{"formula": "melt-quenched amorphous InGaZnO4 (quench rate 270 K/ps)", "case": "Zn atom (bonded to 4 O; to 3 O without the defect; 3.68 Å from the defect) at interstitial H (charge -1; as a hydroxyl; nearest metals Zn at 2.4 Å, Ga at 2.4 Å, Ga at 2.8 Å, Ga at 3.4 Å and Ga at 3.6 Å)", "xc": "DFT (r2SCAN)", "remark": "not checked against measurements; a learned potential made the glass; metals trap two of the electrons, and in HSE06 such forms are almost never as stable as charge +1; includes a lasting rearrangement of the glass; without the cell's charged background, about 0.2 eV higher per unit of positive charge; with the core hole its sign may differ", "initial-state Zn 1s core-level shift (CLS) from the mean Zn binding energy in the defect-free film [eV]": 0.59, "initial-state ΔBE(Zn 1s) vs. the same atom without the defect [eV]": 0.33}